Simulation summary

- zirconium tin oxide (ZrSnO4) [Cmmm, no. 65], Sb_{Sn} defect: r2SCAN, against HSE06's band edges depth of the donor charge transition level from the CBM 0.44 eV, deepest defect energy level (above the VBM or below the CBM, whichever is closer) 0.44 eV
- ZnBeSi2N4 [I-4], interstitial O: r2SCAN, against HSE06's band edges depth of the donor charge transition level from the CBM 2.41 eV, acceptor transition level relative to the valence band maximum 3.19 eV, deepest defect energy level (above the VBM or below the CBM, whichever is closer) 2.37 eV
- cubic O3SrTi, Al_{i} defect: a hydrogen-like model (on r2SCAN's band mass) (remark: a hydrogen-like estimate) depth of the donor charge transition level from the CBM 0.00 eV, deepest defect energy level (above the VBM or below the CBM, whichever is closer) 0.01 eV
- Cu2ZnIn2S5 [Cm], Cr on In's site: r2SCAN, against HSE06's band edges depth of the donor charge transition level from the CBM 0.95 eV, acceptor transition level relative to the valence band maximum 0.78 eV, deepest defect energy level (above the VBM or below the CBM, whichever is closer) 0.38 eV, peak emission energy E_em of the defect 0.63 eV, classical capture barrier height in the configuration coordinate diagram 0.66 eV
- gallium telluride (Ga7Te10) [R32, no. 155], Ni_{Ga} defect: r2SCAN+rVV10, against HSE06's band edges depth of the donor charge transition level from the CBM 1.31 eV, acceptor transition level relative to the valence band maximum 0.97 eV, deepest defect energy level (above the VBM or below the CBM, whichever is closer) 0.62 eV, peak emission energy E_em of the defect 0.57 eV, classical capture barrier height in the configuration coordinate diagram 0.21 eV
- Cu2GeTe4Zn [I-4, no. 82], Cl_{i} defect: r2SCAN, against HSE06's band edges depth of the donor charge transition level from the CBM 0.18 eV, acceptor transition level relative to the valence band maximum 0.36 eV, deepest defect energy level (above the VBM or below the CBM, whichever is closer) 0.18 eV
- gallium aluminum oxide (Ga7AlO12) [P-1, no. 2], Li_{i} defect: a hydrogen-like model (on r2SCAN's band mass) (remark: a hydrogen-like estimate) depth of the donor charge transition level from the CBM 0.04 eV, deepest defect energy level (above the VBM or below the CBM, whichever is closer) 0.04 eV
- As4CdMgSi2 [I-4, no. 82], Rb_{Cd} defect: r2SCAN, against HSE06's band edges depth of the donor charge transition level from the CBM 1.35 eV, acceptor transition level relative to the valence band maximum 0.64 eV, deepest defect energy level (above the VBM or below the CBM, whichever is closer) 0.64 eV, peak emission energy E_em of the defect 0.99 eV, classical capture barrier height in the configuration coordinate diagram 0.96 eV
- silver copper indium telluride (AgCu3In4Te8) [P1, no. 1], Zn_{i} defect: r2SCAN+rVV10, against HSE06's band edges depth of the donor charge transition level from the CBM 0.35 eV, deepest defect energy level (above the VBM or below the CBM, whichever is closer) 0.49 eV
- mercury cadmium telluride (HgCd2Te3) [Cc, no. 9], Na_{i} defect: a hydrogen-like model (on r2SCAN+rVV10's band mass) (remark: a hydrogen-like estimate) depth of the donor charge transition level from the CBM 0.01 eV, deepest defect energy level (above the VBM or below the CBM, whichever is closer) 0.01 eV
- scandium sulfide (Sc2S3) [Fddd, no. 70], Zn_{Sc} defect: r2SCAN, against HSE06's band edges depth of the donor charge transition level from the CBM 1.61 eV, acceptor transition level relative to the valence band maximum 0.38 eV, deepest defect energy level (above the VBM or below the CBM, whichever is closer) 0.38 eV, peak emission energy E_em of the defect 1.11 eV, classical capture barrier height in the configuration coordinate diagram 0.55 eV
- pre-perovskite O3PbTi, Mo_{Ti} defect: r2SCAN, against HSE06's band edges depth of the donor charge transition level from the CBM 0.76 eV, deepest defect energy level (above the VBM or below the CBM, whichever is closer) 1.24 eV